{"compound": "amorphous In-Zn oxide (In:Zn = 1:3)", "system": "O atom (bonded to 1 In and 3 Zn; 3.24 Å from the defect) at an O vacancy holding two H (charge 0; as two H on metals; the missing O was bonded to 4 Zn; nearest metals Zn at 1.7 Å, Zn at 2.0 Å, Zn at 2.5 Å, Zn at 3.1 Å and Zn at 3.4 Å)", "method": "DFT (r2SCAN)", "remark": "not checked against measurements; a learned potential made the glass; includes a lasting rearrangement of the glass; with the core hole its sign may differ", "O 1s XPS binding energy shift (initial-state approximation) referenced to the mean of all O sites in the defect-free film [eV]": 0.46, "initial-state O 1s core-level binding energy shift relative to the same atom in the defect-free structure [eV]": -0.02}
{"compound": "amorphous indium zinc oxide with an atomic In:Zn ratio of 2:1", "system": "O atom (bonded to 1 In and 2 Zn; to 2 In and 2 Zn without the defect; 2.64 Å from the defect) at an O vacancy holding one H (charge +1; as H on metal; the missing O was bonded to 3 In and 1 Zn; nearest metals In at 2.1 Å, Zn at 2.4 Å, In at 2.6 Å, In at 2.7 Å and In at 3.0 Å)", "method": "DFT (r2SCAN)", "remark": "not checked against measurements; a learned potential made the glass; includes a lasting rearrangement of the glass; without the cell's charged background, about 0.2 eV higher per unit of positive charge; with the core hole its sign may differ", "O 1s XPS binding energy shift (initial-state approximation) referenced to the mean of all O sites in the defect-free film [eV]": 0.20, "initial-state O 1s core-level binding energy shift relative to the same atom in the defect-free structure [eV]": 0.13}